Zn2SiO4(101) surface (I-42m), 4.0 Å slab / MACE-MPA-0 (machine-learned potential) / surface energy 0.7 J/m²
BaPtGa3(100) surface (I4mm), 13.4 Å slab / HSE06 (remark: doubtful: it includes the strain energy of another functional's geometry) / surface energy 0.8 J/m²
Ca3Mg4(101) surface (I4/mmm), 11.1 Å slab / OFR2 (remark: doubtful: it includes the strain energy of another functional's geometry) / surface energy 0.7 J/m²
CeAgSi2(001) surface (Cmcm), 8.3 Å slab / HSE03 (remark: doubtful: it includes the strain energy of another functional's geometry) / surface energy 1.2 J/m²
eta-TiNi3 (P63/mmc), (0001) surface, 18.5 Å film / MEAM (force field) / surface energy 2.1 J/m²
CaCu3 (R-3m), (11-20) surface, 4.1 Å film / r²SCAN / surface energy 1.1 J/m²
Cd2P3I (C2/c), (010) surface, 4.6 Å film / r2SCAN+D3(BJ)+SOC (remark: doubtful: it includes the strain energy of another functional's geometry) / surface energy 0.9 J/m²
Au2Sn3(11-20) surface (R-3c), 10.9 Å slab / AM05 (remark: doubtful: it includes the strain energy of another functional's geometry) / surface energy 0.8 J/m²